At the r2SCAN+rVV10 level, Ba$_{2}$Ir$_{2}$SnSi in P4mm shows an exfoliation energy normalised by in-plane area of 38.2 meV/Å^2, a layer exfoliation energy (ΔE$_{exf}$) of 115 meV atom⁻¹, a monolayer DOS at E$_{F}$ of 0.78 per eV per atom, a vacuum level difference between the two sides of the monolayer of 0.07 eV and a single-layer total magnetization of 0.87 μB per formula unit.
At the HSE06 hybrid DFT level, antisite In on the Cu sublattice (In$_\text{Cu}$) in AgCuIn$_{2}$S$_{4}$ in I-42m (remark: further charges may be stable) shows a double donor level (2+/+) above E$_{v}$ of 1.02 eV, a double donor level (2+/+) below E$_{c}$ of 0.06 eV, a donor level (+/0) above E$_{v}$ of 1.07 eV and a donor ionization energy (+/0) of 0.01 eV.
At the r2SCAN meta-GGA level, a (011)-oriented surface of Zr$_{6}$O$_{11}$ in Pmm2 (outermost layer O, subsurface O, 2 Zr, O, O, O, O, 2 Zr, O, O, O and O, from the bulk band edges) shows an ionization energy of 3.04 eV.
According to r2SCAN with HSE06 band edges, the H interstitial (H$_\text{i}$) in stannite copper cadmium germanium selenide in I-42m (in the growth that favours it most) has a formation energy ΔE$_{f}$ with the Fermi level at the center of the bandgap of 1.51 eV.
According to r2SCAN+rVV10, the (010) surface of Sr3P4 in Fdd2 (ending in SrP over SrP2) has an outward displacement of the outermost P atoms relative to the slab centre of -0.01 Å and an outward displacement of the outermost Sr atoms relative to the slab centre of -0.06 Å.
According to r2SCAN meta-GGA, a (100)-oriented surface of YScAl$_{4}$ in F-43m (outermost layer half a layer of Y, subsurface 2 Al) has an outward displacement of the outermost Y atoms relative to the slab centre of -0.02 Å.
According to r2SCAN meta-GGA, a (110)-oriented surface of Sc$_{3}$InO in Pm-3m (outermost layer 2 Sc, subsurface ScInO) has a work function of 3.00 eV.
According to r2SCAN meta-GGA, the (310) surface of Mg3ZnO4 in Pm-3m (ending in MgZnO2 over Mg2O2 and, on the other side, ending in Mg2O2 over MgZnO2) has an average surface energy of 1.47 J/m2, an energy of filled surface states above the top of the valence band of 0.14 eV, an unoccupied surface-state position below the conduction band edge of 0.87 eV and an isotropic part of the mean tensile surface stress of 2.2 N/m.